DFT results

## bixbyite yttrium(III) oxide, Si incorporated on the Y sublattice, charge +1, on the Y site with 6 O at 2.25 to 2.33 Å, atom: Y with 6 O at 2.20 to 2.68 Å, 4.0 Å from the defect
PBEsol ΔSCF on r²SCAN geometries results
remark: such values missed their lab check, which had only other elements
Y 3d core-level shift relative to the same site in the perfect crystal: 0.59 eV
Y 3d core-level shift with respect to the site-averaged pristine bulk value: 0.56 eV